Simulation summary

(100)-oriented monoclinic AgCu2Al3O6 surface (#12), 19.4 Å thick layer; PBEsol; specific surface energy: 2.8 J m-2
trigonal SnSi2CGe2 (#156), neutral silicon on the germanium site (3-fold site), 54-atom supercell, -2% in-plane biaxial strain, (0001)-oriented in the ordered crystal's frame; r2SCAN+D3(BJ)-ATM; computed electronic gap between occupied and empty levels: 0.000 eV
Mo4SeS3Te4, 2D form; PBEsol; me*: 0.74 m₀
monoclinic MgCdCu4Si2Se8 (#6); PBEsol; hole effective mass mh* harmonically averaged over directions: 0.281 m₀; E_mix (ref. MgCu2SiSe4 and CdCu2SiSe4, both Pmn21): 0.135 meV per atom
monoclinic Ge2Sb4Se3Te5 (#8), 2D form, 1-layer; LDA; me*: 0.11 m₀
(001)-oriented α-Ta surface, 14.8 Å thick layer; rVV10; work function: 4.2 eV; vs observed: work function = 4.15 eV (single crystal, (001) face)
orthorhombic PdS2 (Pbca), (010) surface, 8.4 Å film; PBE (remark: doubtful: it includes the strain energy of another functional's geometry); specific surface energy: 0.5 J m-2
monoclinic SnSi5C6 (#8), neutral silicon vacancy (site 1 of 5), 36-atom simulation cell, with respect to the elemental phases; r2SCAN; E_form: 7.4 eV